First-principles data

Q: What does optB88-vdW//rev-vdW-DF2 give for the reaction CCC(CH3)CO* + O* → CCC(CH2)CO* + OH* on the Ru(10-15) surface (remark: the same calculation in rev-vdW-DF2 missed its lab check)?
A: The E_TS − E_IS, with the reactants adsorbed separately as the initial state is 1.51 eV.

Q: What does RPBE//rev-vdW-DF2 give for the reaction CCHCHCHO* + O* → CCHCCHO* + OH* on Mo(321)?
A: The E_TS − E_IS, with the reactants adsorbed separately as the initial state is 1.70 eV.